Simulation summary

compound & symmetry & system & theory & remark & result \\
\hline
a 6-atom W cluster on monolayer 1T-PtSe2 & - & unreacted with the surface & r2SCAN+rVV10 & this method missed its lab check; a larger cell may hold a lower, longer shape; rests on an intact structure that is metastable against reacting with the surface; the flat form isn't level & energy of the heaped or upright form less the flat-lying form -3.25 eV \\
β-Ga2O3 & C2/m & Sb on Ga's site, in its lowest form at each charge & DD-r2SCAN & not checked against measurements & charge-state +2 relaxation volume, Fermi level pinned to the valence band edge 5.3 Å³; trace of the relaxation volume tensor for q = +2, EF at the CBM 19.7 Å³; strain derivative of the defect formation energy, dE_f/dε, for biaxial tension in the (001) plane, q = +2, EF at the VBM -63 meV/%; dE_f/dε (uniaxial stress ∥ [100], tensile ε > 0, q = +2, EF = E_VBM) 4 meV/% \\
Al(CH₃)₂ClI(a) → Al(CH₃)ClI(a) + CH₃(a), Al₃Sc(111), Al/Sc termination & - & - & rev-vdW-DF2 & this method puts whole depositions too far uphill & reaction energy E_rxn, non-interacting separate adsorbates -0.39 eV \\
a-Ta₂O₅ (4.7 OH/nm²) & - & tricarbonyl(trimethylenemethane)ruthenium adsorbed on a full inhibitor layer of (dimethylamino)trimethylsilane (bound by SiMe3(NMe2) + H* → SiC3H9* + C2H7N; 3.9 per nm²), less one molecule per cell,, in-plane cell area 1.27 nm² & ωB97M-V//r2SCAN+rVV10 & not checked against measurements; one patch of a glass that a learned potential made; the slab has a lower form & molecular adsorption energy (negative if bound) -0.52 eV \\
hydroxylated monoclinic HfO₂(1̄11) surface (2.3 terminal OH/nm², 2.3 bridging OH/nm²) & - & surface O atom (bonded to 3 Hf, and to Mo of the adsorbate; 1.0 Å below the adsorbate-free surface's top heavy atom) beside the adsorbed product of the step O-H* + MoCl5 → O-MoCl4* + HCl, at a coverage of 0.76/nm² & PBEsol ΔSCF on r2SCAN+rVV10 geometries & its lab check passed, but had no case like this; the product may have lower forms & O 1s XPS peak position on a binding-energy scale zeroed at the adsorbate-free surface's vacuum level and calibrated with one measured line 535.71 eV; O 1s BE shift from the substrate signal 0.36 eV \\
gaseous SeMe(SiH3) & - & name: methyl(silyl)selenium & r2SCAN-D4//ωB97X-D3(BJ) & not checked against measurements & ionization energy without geometry relaxation 8.67 eV; first adiabatic ionization energy 8.46 eV; EA (adiabatic, anion made up of loosely associated fragments) 0.27 eV; vertical electron detachment energy of the weakly bound anionic fragment complex 2.66 eV \\
reaction WF₆(g) + SiHCl₃(g) → W(SiCl₃)F₅(g) + HF(g) & - & - & ωB97M-V//ωB97X-D3(BJ) & - & transmission coefficient κ (Eckart tunneling, highest TS, 100 °C) 1.9; transmission coefficient κ (Eckart tunneling, highest TS, 200 °C) 1.4; transmission coefficient κ (Eckart tunneling, highest TS, 300 °C) 1.3; transmission coefficient κ (Eckart tunneling, highest TS, 400 °C) 1.2 \\
CaRh₂Ge₂ (calcium rhodium germanide) & I4/mmm, No. 139 & structure optimized with r2SCAN & PBEsol + Boltzmann transport with a constant mean free path & not checked against measurements & Δρ⊥/ρ0 (orbital, averaged over three axes, Bλ = 100 T·nm) 0.63 %; Δρ⊥/ρ0 (orbital, averaged over three axes, Bλ = 1000 T·nm) 16 %; orbital LMR at B × MFP = 100 T nm (mean of three axes) 0.16 %; orbital LMR at B × MFP = 1000 T nm (mean of three axes) 6.6 % \\
InGaZnO₄ in the amorphous state & - & O atom (bonded to 1 In, 1 Ga and 1 Zn; 3.55 Å from the defect) at an O vacancy holding one H (charge -1; as H on metal; the missing O was bonded to 1 In, 1 Ga and 2 Zn; nearest metals Zn at 1.9 Å, Zn at 2.1 Å, In at 2.7 Å, Ga at 2.7 Å and Zn at 3.1 Å) & HSE06 on r2SCAN geometries & such values missed their lab check; a learned potential made the glass; metals trap two of the electrons, and in HSE06 such forms are almost never as stable as charge +1; the sign means little, as η is near 1 & ¹⁷O quadrupolar coupling constant C_Q -4.82 MHz \\
Ce-doped antipolar orthorhombic Pbca HfO₂ with 3.12% of the cation sites occupied by Ce & - & unstressed, disorder represented by a single Hf₃₁CeO₆₄ quasirandom cell & HSE06 on r2SCAN+rVV10 geometries & not checked against measurements & energy above the polar orthorhombic phase (Pca2_1) -11.8 meV per formula unit \\
WC (tungsten carbide) & P6̄m2, No. 187 & vacancy-assisted Cu migration, occupying the C lattice site, associated with a missing C atom & r²SCAN & - & copper Bader net charge in the minimum-energy state -0.57 e; magnetic moment of Cu in the lowest-energy state 0.0 μB; relaxation volume in the lowest-energy state 8.4 Å³; shortest Cu-W distance in the lowest-energy state 2.30 angstrom; shortest Cu-C distance in the lowest-energy state 2.84 angstrom \\
the gas-phase ion-pair formation e⁻ + SnMe3(dmae) → SnMe2(dmae)⁺ + CH3⁻ + e⁻ & - & dmae: 2-dimethylaminoethoxo & B2GP-PLYP-D3(BJ)//ωB97X-D3(BJ) & not checked against measurements & 0 K thermochemical limit for the reaction 7.64 eV \\
aqueous cleavage of the Si-O bond of Si(CH2Cl)(OH)2-OSiH3 (a cluster model of a low-k film or a silane's monolayer) by HF & - & 3 added explicit waters, c(etchant) = 1 mol/L, along the associative path & ωB97M-V/C-PCM//B3LYP-D4 & this method missed its lab check; the change with temperature is unreliable & log10 k (Eyring, per bond, k in s⁻¹, 80 °C, 1 M etchant) 1.4 \\
the reaction Ru(C6H6)* → Ru(cyclo[CCHCHCHCHCH])* + H* on Ru(0001) & - & - & harmonic transition-state theory on optB88-vdW//rev-vdW-DF2 & the same calculation in rev-vdW-DF2 missed its lab check on barriers & log10 kf(200 °C) in s⁻¹ 0.6; log10 kf(300 °C) in s⁻¹ 2.6; log10 kf(400 °C) in s⁻¹ 4.1; log10 of the reverse rate coefficient in s⁻¹ per surface site at 300 °C, for unit coverages of the reacting species 2.5 \\
GaN (gallium nitride) & - & Mn_Ga & DD-RSH-CAM & - & shortest Mn–N separation, defect charge -1 2.07 angstrom; manganese displacement from the lattice site in the -1 charge state 0.01 angstrom \\
WRh₃ intermetallic & P6₃/mmc, No. 194 & - & HSE06 & not checked against measurements; this method has a lower state, which isn't used & Sharvin conductance per unit area through the (0001) plane 0.757 ×10¹⁵ S/m²; Sharvin conductance per unit area through the (101̄0) plane 0.580 ×10¹⁵ S/m²; Sharvin conductance per unit area through the (112̄0) plane 0.571 ×10¹⁵ S/m²; Sharvin conductance per unit area through the (101̄1) plane 0.742 ×10¹⁵ S/m²; orientation-averaged ballistic conductance per unit area 0.684 ×10¹⁵ S/m² \\